Calculated properties

With r²SCAN+rVV10, we obtain for the reaction O-ZrCl(OH)2* + H2O → O-Zr(OH)3* + HCl (co-reactant's ligand exchange; following O-H* + ZrCl4 → O-ZrCl3* + HCl and then O-ZrCl3* + H2O → O-ZrCl2(OH)* + HCl and then O-ZrCl2(OH)* + H2O → O-ZrCl(OH)2* + HCl; the grafted Zr is bonded to one O and one OH of the surface) on (101) surface of α-cristobalite SiO₂ with 4.9 Q³ silanols per nm² (1.63 nm² supercell) (remark: the saddle may be that of another motion) a zero-point vibrational energy (ZPVE) correction to the barrier from the adsorbed state of -0.14 eV and a ZPE contribution to the barrier height measured from the separated reactants of -0.05 eV.
Calculations on the etch step (*Ge)SiH2(OH) + H2O(g) → *GeH + SiH2(OH)2(g) (H2O breaking the last Si-Ge back bond) on hydrogen-terminated germanium (111) with one Ge-H bond per top-layer atom (1.25 nm² surface cell) with r²SCAN+rVV10 yield a zero-point contribution to the activation barrier measured from the adsorbed reactant of 0.01 eV, a zero-point vibrational energy (ZPVE) contribution to the transition state energy relative to isolated reactants of 0.09 eV, a zero-point energy correction to the adsorption energy prior to reaction of 0.07 eV and a ZPVE term in ΔE_r (sep. reactants → sep. products) of -0.01 eV.